Calculated properties

Sr2TiSnO6 in I4/m, #87, -0.8% uniaxial strain along [100]
functional: PBEsol
calculated energy band gap: 3.1 eV